YFe<sub>4</sub>Sn<sub>6</sub>(001) surface (I-42m, #121), d<sub>slab</sub> = 4.7 Å / DFT (PBEsol) / density of states within about 0.2 eV of the Fermi level: 0.863 states/eV per atom / spin polarisation near the Fermi level: -38.19 % / largest spin moment on one atom: 2.490 μB
strontia, (10-11) thin film, approximately 15 Å thick, with S on the outermost O sites / r2SCAN meta-GGA / calculated smallest direct gap: 1.629 eV
TaMoS<sub>2</sub>Te<sub>2</sub>, tungsten replacing tantalum in a sheet, 1 in every 6 substituted / r2SCAN meta-GGA / density of states within about 0.4 eV of the Fermi level: 0.505 states/eV per atom
HfNbIn(110) surface (I4mm, #107), d<sub>slab</sub> = 22.6 Å / OFR2 (remark: doubtful: it includes the strain energy of another functional's geometry) / surface energy: 1.8 J/m2